Simulation summary

crystal; symmetry; system; functional; calculated smallest valence-to-conduction band gap at the same k-point [eV]; experiment
AlB3N4; P3m1; (11-20) slab, t_film = 5.4 Å; HSE06; 3.829; -
SnHfO4; C2/m; (100) slab, t_film = 10.5 Å; r2SCAN+rVV10; 2.313; -
Tl2O; R-3m; sheet, 2 layers; PBE+D3(BJ); 0.982; -
rocksalt PbSe; -; -; revTPSS; 0.468; smallest direct gap 0.29 eV (rocksalt, 300 K, direct)
2H-SiC; P63mc; (11-20) surface, 12.3 Å film, hydrogen-capped; PBEsol; 2.497; bulk SiC (cubic, F-43m): smallest direct gap 6.0 eV (300 K)
HgZnSeTe; R3m; (11-20) surface, 8.8 Å film; PBE; 1.079; -
AlInO3; P63/mmc; (10-10) slab, t_film = 5.6 Å; HSE06@PBE; 3.181; -
Al2InP3; P3m1; -; HSEsol; 2.731; -